Simulation summary

fluorinated HfO₂(001) (monoclinic), 7.6 bridging F nm⁻², after adsorption of 7.6 HF nm⁻², 1.05 nm² slab cell; r²SCAN+rVV10 (remark: a rebuilt layer, which a real surface needn't reach; from a provisional projection; the starting surface has a lower form); mean ICOHP of the intact back bonds to F, O before the modification (surface Hf bonded to 1 F of the added atoms): -4.39 eV; mean ICOHP of the intact back bonds to F, O after the modification (surface Hf bonded to 1 F of the added atoms): -4.04 eV
fluorinated α-Al2O3(0001), with 15.3 bridging F per nm², after adsorbing 1.5 HF per nm², 1.37 nm² cell; r²SCAN+rVV10 (remark: a rebuilt layer, which a real surface needn't reach; from a provisional projection); mean ICOHP of the intact back bonds to F, O before the modification (surface Al bonded to 1 F of the added atoms): -4.71 eV; mean ICOHP of the intact back bonds to F, O after the modification (surface Al bonded to 1 F of the added atoms): -5.05 eV
wurtzite-type ZnO(0001) after fluorination to 5.6 bridge-bonded F nm⁻² and subsequent adsorption of 0.9 HF nm⁻², 1.08 nm² slab cell; r²SCAN+rVV10 (remark: a rebuilt layer, which a real surface needn't reach; from a provisional projection; the polar slab has an unscreened field); mean ICOHP of the intact back bonds to F, O before the modification (surface Zn bonded to 1 F of the added atoms): -1.65 eV; mean ICOHP of the intact back bonds to F, O after the modification (surface Zn bonded to 1 F of the added atoms): -1.57 eV
fluorinated (110) face of rutile-phase SnO₂ carrying 4.7 terminal and 4.7 bridging fluorine atoms per square nanometer, after exchange of 4.7 oxygen atoms per square nanometer for 2 F apiece, 1.29 nm² slab cell; r²SCAN+rVV10 (remark: a rebuilt layer, which a real surface needn't reach; from a provisional projection; sensitive to the slab's thickness); mean ICOHP of the intact back bonds to F, O before the modification (surface Sn bonded to 1 F of the added atoms): -4.60 eV; mean ICOHP of the intact back bonds to F, O after the modification (surface Sn bonded to 1 F of the added atoms): -4.72 eV